Calculated properties

bare Co(0001), O atom (bonded to C, and to Co of the surface) of intact adsorbed HCOOH, coverage 1.19 per nm² | r2SCAN on r2SCAN+rVV10 geometries | net Bader charge of the oxygen atom in the ground state -1.21 e | Bader atomic charge q(O) in the core-hole final state, hole charge counted -0.76 e | extra electrons in the adsorbate's Bader volumes with the core hole relative to the ground state (overestimate of charge transfer) 0.74
zinc-blende BN, substitutional Cl impurity at the N site, q = +1, 1 unpaired spin, defect density 1e20 cm⁻³, without phonon-carrier scattering | r2SCAN + T-matrix and Boltzmann transport (remark: this method missed its lab check on dopants that give free carriers; the defect's scattering is probably a little low; leaves out scattering by the defect's spin or reorientation) | κ_lat at 300 K with the defect modeled as a pure force-constant perturbation 524 W m-1 K-1